First-principles data

According to r2SCAN and HSE06, CeLi3Sb2 [No. 164] has a highest infrared-active longitudinal optical mode frequency of 375 1/cm.

At the DFT (r2SCAN) level, Rb2LiGaF6 [R-3m] shows a highest infrared-active longitudinal optical mode frequency of 554 1/cm.